First-principles data

When the NV defect in diamond (charge state −1, back Si, 2.4% C-13, 4.7% Si-29) with strain components (+2, +2, 0) in percent is calculated with VASP (PBE) and PyCCE, the contact coupling a of ¹³C at C1 is 90.2 MHz, the nuclear memories per centre is 0.719, the Ramsey time T2* is 1.27 µs and the Hahn-echo time T2 is 0.437 ms.